Calculations on one N2 molecule in amorphous SiN:H containing 20 at.% hydrogen (modeled as Si44N62H26) with r2SCAN on r2SCAN+rVV10 geometries (remark: not checked against measurements; the glass is a bond-switching model; for the intact gas, which may also react with the glass) yield an incorporation energy at the lowest-energy site (relative to the isolated gas species, negative if bound, median of 5 supercells) of 0.40 eV.